Relaxed structures from a DFT study of EtCp adsorbed on Al/Ru-terminated RuAl(110)

They can include metastable forms and reference structures, such as a clean host or a free molecule. Learned potentials proposed many of the starting structures, and made any amorphous part.

A slab (Al32C7H9Ru32), relaxed in rev-vdW-DF2 with the first 32 atoms held:
80
Lattice="10.3674 0 0 -3.4558 9.7744 0 0 0 25" pbc="T T F"
Ru 0.864 1.222 6
Al 3.456 1.222 6
Ru 6.048 1.222 6
Al 8.639 1.222 6
Al 0 3.665 6
Ru 2.592 3.665 6
Al 5.184 3.665 6
Ru 7.776 3.665 6
Ru -0.864 6.109 6
Al 1.728 6.109 6
Ru 4.32 6.109 6
Al 6.912 6.109 6
Al -1.728 8.553 6
Ru 0.864 8.553 6
Al 3.456 8.553 6
Ru 6.048 8.553 6
Al 0 0 8.116
Ru 2.592 0 8.116
Al 5.184 0 8.116
Ru 7.776 0 8.116
Ru -0.864 2.444 8.116
Al 1.728 2.444 8.116
Ru 4.32 2.444 8.116
Al 6.912 2.444 8.116
Al -1.728 4.887 8.116
Ru 0.864 4.887 8.116
Al 3.456 4.887 8.116
Ru 6.048 4.887 8.116
Ru -2.592 7.331 8.116
Al 0 7.331 8.116
Ru 2.592 7.331 8.116
Al 5.184 7.331 8.116
Ru 0.867 1.207 10.198
Ru 6.034 1.248 10.233
Al 8.643 1.205 10.202
Al 0.013 3.663 10.213
Ru 2.612 3.665 10.23
Ru 7.788 3.655 10.21
Ru -0.873 6.111 10.204
Al 1.719 6.111 10.202
Ru 4.324 6.119 10.208
Al 6.903 6.083 10.186
Ru 6.058 8.541 10.21
Al -1.721 8.558 10.224
Ru 0.856 8.553 10.194
Al 3.455 8.567 10.212
Al 3.461 1.24 10.263
Al 5.196 3.687 10.278
Al 5.181 0.008 12.284
Ru 7.803 0.002 12.306
Al 1.706 2.433 12.295
Ru 9.513 2.4 12.292
Al 6.919 2.458 12.286
Al -1.707 4.848 12.328
Ru 0.846 4.917 12.301
Al 3.451 4.929 12.259
Al -0.048 7.34 12.324
Ru 2.546 7.348 12.291
Al 5.137 7.334 12.338
Ru 7.731 7.271 12.268
Al -3.428 9.731 12.341
Ru -0.87 9.763 12.348
Ru 4.297 2.492 12.546
Ru 6.079 4.899 12.487
C 5.607 2.379 14.42
C 6.23 3.755 14.419
C 3.887 3.88 14.381
C 5.14 4.701 14.434
H -0.677 9.631 14.419
H 6.183 1.507 14.747
C 4.179 2.488 14.664
H 2.92 4.309 14.673
H 7.16 3.931 14.962
H 5.169 5.62 15.023
H 0.882 9.496 15.3
C 3.324 0.142 15.361
H 2.276 2.018 15.491
C 3.313 1.647 15.569
H -0.675 9.399 16.166
H 3.638 1.863 16.606

A slab (Al32C7H9Ru32), relaxed in rev-vdW-DF2 with the first 32 atoms held:
80
Lattice="10.3674 0 0 -3.4558 9.7744 0 0 0 25" pbc="T T F"
Ru 0.864 1.222 6
Al 3.456 1.222 6
Ru 6.048 1.222 6
Al 8.639 1.222 6
Al 0 3.665 6
Ru 2.592 3.665 6
Al 5.184 3.665 6
Ru 7.776 3.665 6
Ru -0.864 6.109 6
Al 1.728 6.109 6
Ru 4.32 6.109 6
Al 6.912 6.109 6
Al -1.728 8.553 6
Ru 0.864 8.553 6
Al 3.456 8.553 6
Ru 6.048 8.553 6
Al 0 0 8.116
Ru 2.592 0 8.116
Al 5.184 0 8.116
Ru 7.776 0 8.116
Ru -0.864 2.444 8.116
Al 1.728 2.444 8.116
Ru 4.32 2.444 8.116
Al 6.912 2.444 8.116
Al -1.728 4.887 8.116
Ru 0.864 4.887 8.116
Al 3.456 4.887 8.116
Ru 6.048 4.887 8.116
Ru -2.592 7.331 8.116
Al 0 7.331 8.116
Ru 2.592 7.331 8.116
Al 5.184 7.331 8.116
Ru 0.881 1.225 10.188
Al 3.463 1.221 10.216
Ru 6.053 1.225 10.211
Al 8.651 1.222 10.211
Al -0.002 3.661 10.205
Ru 2.587 3.66 10.192
Al 5.188 3.679 10.195
Ru 7.764 3.661 10.21
Ru -0.885 6.11 10.231
Al 1.718 6.117 10.226
Ru 4.311 6.111 10.2
Ru 6.056 8.541 10.232
Ru 0.867 8.561 10.204
Al 3.446 8.554 10.221
Al 6.896 6.095 10.279
Al -1.734 8.535 10.253
Al 5.159 7.319 12.25
Al 0.036 0.02 12.279
Ru 2.617 0.03 12.317
Al 5.18 0.03 12.339
Ru 7.769 0.03 12.292
Ru -0.827 2.437 12.305
Al 1.771 2.436 12.33
Ru 4.355 2.482 12.284
Al 6.941 2.461 12.34
Ru 0.861 4.85 12.294
Al 3.431 4.892 12.274
Al 8.62 4.862 12.263
Al 0.004 7.344 12.296
Ru 2.569 7.356 12.351
Ru 6 4.901 12.506
Ru 7.768 7.315 12.518
H 2.867 6.657 14.263
C 6.911 5.2 14.443
C 8.155 6.033 14.43
C 5.779 6.116 14.422
C 6.398 7.5 14.358
C -2.554 7.417 14.632
H 5.82 8.388 14.636
H -1.245 5.622 14.735
H 6.881 4.295 15.059
H -1.934 8.188 15.086
C 3.424 6.85 15.233
H 4.272 4.855 15.297
H 3.708 7.909 15.278
C 4.609 5.902 15.372
H 2.671 6.66 16.013
H 5.012 6.03 16.399

A slab (Al32C7H9Ru32), relaxed in rev-vdW-DF2 with the first 32 atoms held:
80
Lattice="10.3674 0 0 -3.4558 9.7744 0 0 0 25" pbc="T T F"
Ru 0.864 1.222 6
Al 3.456 1.222 6
Ru 6.048 1.222 6
Al 8.639 1.222 6
Al 0 3.665 6
Ru 2.592 3.665 6
Al 5.184 3.665 6
Ru 7.776 3.665 6
Ru -0.864 6.109 6
Al 1.728 6.109 6
Ru 4.32 6.109 6
Al 6.912 6.109 6
Al -1.728 8.553 6
Ru 0.864 8.553 6
Al 3.456 8.553 6
Ru 6.048 8.553 6
Al 0 0 8.116
Ru 2.592 0 8.116
Al 5.184 0 8.116
Ru 7.776 0 8.116
Ru -0.864 2.444 8.116
Al 1.728 2.444 8.116
Ru 4.32 2.444 8.116
Al 6.912 2.444 8.116
Al -1.728 4.887 8.116
Ru 0.864 4.887 8.116
Al 3.456 4.887 8.116
Ru 6.048 4.887 8.116
Ru -2.592 7.331 8.116
Al 0 7.331 8.116
Ru 2.592 7.331 8.116
Al 5.184 7.331 8.116
Ru 0.866 1.208 10.194
Ru 6.039 1.243 10.232
Al 8.644 1.212 10.204
Al 0.013 3.664 10.213
Ru 2.615 3.664 10.232
Ru 7.785 3.666 10.209
Ru -0.871 6.11 10.208
Al 1.718 6.11 10.204
Ru 4.317 6.119 10.209
Al 6.899 6.092 10.188
Ru 6.051 8.546 10.208
Al -1.728 8.552 10.22
Ru 0.85 8.55 10.194
Al 3.45 8.564 10.213
Al 3.468 1.239 10.254
Al 5.199 3.688 10.276
Ru -0.842 2.402 12.297
Al 1.723 2.431 12.286
Al 6.936 2.461 12.272
Al -1.707 4.847 12.334
Ru 0.853 4.912 12.303
Al 3.464 4.916 12.272
Al -0.048 7.337 12.339
Ru 2.545 7.338 12.296
Al 5.139 7.337 12.333
Ru 7.735 7.274 12.278
Al -3.435 9.731 12.339
Ru -0.879 9.754 12.319
Al 1.717 9.765 12.287
Ru 4.346 9.772 12.303
Ru 4.336 2.466 12.524
Ru 6.064 4.911 12.491
C 5.708 2.43 14.395
C 3.837 3.746 14.392
C 6.194 3.853 14.426
C 5.013 4.683 14.423
C 4.28 2.387 14.637
H 6.357 1.602 14.705
H 2.84 4.077 14.702
H 7.087 4.112 14.998
H 4.955 5.613 14.994
H 3.94 0.349 15.2
H 2.483 1.348 15.171
C 3.551 1.351 15.45
C 3.699 1.611 16.956
H 3.288 2.595 17.228
H 4.757 1.591 17.257
H 3.164 0.846 17.538

A slab (Al32C7H9Ru32), relaxed in rev-vdW-DF2 with the first 32 atoms held:
80
Lattice="10.3674 0 0 -3.4558 9.7744 0 0 0 25" pbc="T T F"
Ru 0.864 1.222 6
Al 3.456 1.222 6
Ru 6.048 1.222 6
Al 8.639 1.222 6
Al 0 3.665 6
Ru 2.592 3.665 6
Al 5.184 3.665 6
Ru 7.776 3.665 6
Ru -0.864 6.109 6
Al 1.728 6.109 6
Ru 4.32 6.109 6
Al 6.912 6.109 6
Al -1.728 8.553 6
Ru 0.864 8.553 6
Al 3.456 8.553 6
Ru 6.048 8.553 6
Al 0 0 8.116
Ru 2.592 0 8.116
Al 5.184 0 8.116
Ru 7.776 0 8.116
Ru -0.864 2.444 8.116
Al 1.728 2.444 8.116
Ru 4.32 2.444 8.116
Al 6.912 2.444 8.116
Al -1.728 4.887 8.116
Ru 0.864 4.887 8.116
Al 3.456 4.887 8.116
Ru 6.048 4.887 8.116
Ru -2.592 7.331 8.116
Al 0 7.331 8.116
Ru 2.592 7.331 8.116
Al 5.184 7.331 8.116
Ru 0.867 1.238 10.186
Al 3.456 1.229 10.206
Ru 6.06 1.202 10.231
Al 5.187 3.649 10.211
Al -0.001 3.671 10.217
Ru 2.586 3.669 10.205
Ru 7.785 3.671 10.196
Ru -0.862 6.112 10.215
Al 1.738 6.125 10.195
Ru 4.322 6.092 10.197
Al 6.922 6.113 10.211
Ru 0.857 8.547 10.21
Al -1.741 8.552 10.224
Ru 6.025 8.559 10.231
Al 8.628 1.21 10.255
Al 3.443 8.533 10.28
Al 5.159 7.295 12.237
Al 0.008 0.033 12.266
Ru 2.576 0.044 12.295
Al 6.934 2.449 12.294
Ru -0.839 2.474 12.319
Al 1.711 2.485 12.337
Ru 4.297 2.45 12.305
Al -1.69 4.883 12.342
Ru 0.896 4.94 12.281
Al 3.483 4.88 12.32
Ru 6.078 4.867 12.29
Ru 7.781 7.3 12.332
Al -0.016 7.37 12.34
Al 1.708 9.761 12.265
Ru 2.6 7.311 12.5
Ru 4.314 9.761 12.523
H 6.846 7.482 14.271
C 3.752 7.525 14.422
C 2.527 8.296 14.441
C 2.942 9.736 14.412
C 4.902 8.504 14.462
C 7.814 0.051 14.652
H 5.711 0.762 14.704
H 3.832 6.577 14.958
H 1.659 7.988 15.029
C 6.272 8.145 14.991
H 8.345 0.888 15.105
H 6.866 9.068 15.086
H 5.764 6.405 16.214
C 6.229 7.395 16.326
H 7.249 7.245 16.707
H 5.656 7.962 17.075

A slab (Al32C7H9Ru32), relaxed in rev-vdW-DF2 with the first 32 atoms held:
80
Lattice="10.3674 0 0 -3.4558 9.7744 0 0 0 25" pbc="T T F"
Ru 0.864 1.222 6
Al 3.456 1.222 6
Ru 6.048 1.222 6
Al 8.639 1.222 6
Al 0 3.665 6
Ru 2.592 3.665 6
Al 5.184 3.665 6
Ru 7.776 3.665 6
Ru -0.864 6.109 6
Al 1.728 6.109 6
Ru 4.32 6.109 6
Al 6.912 6.109 6
Al -1.728 8.553 6
Ru 0.864 8.553 6
Al 3.456 8.553 6
Ru 6.048 8.553 6
Al 0 0 8.116
Ru 2.592 0 8.116
Al 5.184 0 8.116
Ru 7.776 0 8.116
Ru -0.864 2.444 8.116
Al 1.728 2.444 8.116
Ru 4.32 2.444 8.116
Al 6.912 2.444 8.116
Al -1.728 4.887 8.116
Ru 0.864 4.887 8.116
Al 3.456 4.887 8.116
Ru 6.048 4.887 8.116
Ru -2.592 7.331 8.116
Al 0 7.331 8.116
Ru 2.592 7.331 8.116
Al 5.184 7.331 8.116
Ru 0.835 1.226 10.233
Al 3.442 1.217 10.213
Ru 6.04 1.214 10.208
Ru 7.783 3.646 10.23
Ru 2.589 3.672 10.194
Al 5.179 3.673 10.202
Ru -0.849 6.111 10.198
Al 1.725 6.099 10.224
Ru 4.315 6.117 10.204
Al 6.918 6.097 10.213
Ru 0.878 8.547 10.21
Ru 6.061 8.544 10.21
Al -1.711 8.555 10.202
Al 3.477 8.569 10.186
Al 8.623 1.202 10.277
Al -0.015 3.654 10.264
Al 5.164 0.043 12.338
Al 1.719 2.442 12.284
Al 6.87 2.434 12.258
Ru 4.288 2.481 12.291
Al -1.725 4.911 12.296
Ru 0.873 4.895 12.349
Al 3.432 4.93 12.324
Ru 6.014 4.894 12.301
Ru -2.547 7.336 12.292
Al 0.051 7.318 12.34
Al 5.229 7.323 12.328
Ru 2.634 7.393 12.268
Ru -0.857 9.747 12.306
Al 6.899 9.763 12.286
Ru 9.449 2.447 12.547
Ru 4.317 9.739 12.486
C 8.898 0.2 14.419
C 7.644 0.914 14.434
C -0.378 1.244 14.419
C 8.002 2.368 14.382
H 1.058 4.757 14.423
H 0.636 0.988 14.745
C 9.413 2.554 14.665
H 7.277 3.138 14.675
H 6.787 0.58 15.023
H 5.585 9.037 14.961
H 1.708 3.325 15.291
C 0.974 4.141 15.361
H -1.143 4.504 15.495
C -0.449 3.65 15.571
H 1.284 4.821 16.169
H -0.542 3.27 16.607
